Simulation summary

Crystal; Case; Functional; Remark; Transition level above valence band of Si (+2/0) [eV]
B_Si–H complex near the Si(001)/HfO2 interface; located 0.0 Å into the amorphous HfO2 film from interface 1, the upper (001) silicon surface; HSE06 hybrid DFT; "one site in one model; the passivant doesn't stay bonded at the defect; includes a wider rearrangement of the stack; this method missed its lab check"; 0.63